DFT results

Ca₂Rh in Fm-3m, (111)-oriented surface, 11.8 Å film by MS0 (remark: doubtful: it includes the strain energy of another functional's geometry) -> E_surf 0.5 J m⁻²
Mg₂La₂Sb₂N in I4/mmm, (100)-oriented surface, 9.1 Å film by DFT (PBEsol) -> E_surf 1.0 J m⁻²
SrCaAg in C2/m, (001)-oriented surface, 14.5 Å film by DFT (PBEsol) -> E_surf 0.6 J m⁻²
CsCoF3 in P63/mmc, (11-20) surface, 9.3 Å film by DFT (r2SCAN) (remark: doubtful: the reference from which the result counts may be unsound) -> E_surf 0.2 J m⁻²
Ag₂MnCr₂S₆ in C2/m, (010)-oriented surface, 15.4 Å film by DFT (r2SCAN) -> E_surf 0.7 J m⁻²
PdAu6In2 in C2/m, (010) surface, 4.1 Å film by DFT (r2SCAN) (remark: doubtful: the cells may differ in a second way, such as a distortion that only some of them made, so their differences needn't come from the stated change) -> E_surf 0.9 J m⁻²
Mg2Pd4AuBi in R-3m, (11-20) surface, 6.8 Å film by DFT (r2SCAN) -> E_surf 1.0 J m⁻²
Li5CuO4 in C2/m, (100) surface, 6.7 Å film by DFT (r2SCAN) -> E_surf 1.6 J m⁻²
Al₂SiS in I-42d, (110)-oriented surface, 3.9 Å film by PET-OMat-S (machine-learned potential) -> E_surf 0.6 J m⁻²
Ti6In2N in P-3m1, (10-10) surface, 20.4 Å film by PET-OMat-S (machine-learned potential) -> E_surf 1.5 J m⁻²
Mg₃Zn₂Sn in P4/mmm, (110)-oriented surface, 7.0 Å film by BEEF-vdW (remark: doubtful: it includes the strain energy of another functional's geometry) -> E_surf 0.6 J m⁻²
ordered Mg₀.₂₅Zn₀.₇₅S₀.₂₅Se₀.₇₅ in Cm, (010)-oriented surface, 4.0 Å film by hybrid DFT (HSE06) -> E_surf 0.3 J m⁻²